With r2SCAN+rVV10//rev-vdW-DF2, we obtain for Al(N(CH3)2)F2* → Al(N(CH3)2)F* + F* on the Al-terminated NiAl(100) surface (remark: the same calculation in rev-vdW-DF2 missed its lab check) a forward barrier Ea,fwd, referenced to the adsorbed reactant of 0.57 eV and an ETS relative to the gas-phase reactant of -2.81 eV.
Calculations on interstitial hydrogen (H_{i}) in sphalerite ZnTe (charge -1, C2v symmetry, local vibrational mode: the 3rd highest of 4, a bend or wag of H across its bonds to Zn and Zn) with PBEsol at r2SCAN's lattice yield an ω_harm (64-site cell, 1 k-point) of 635 1/cm.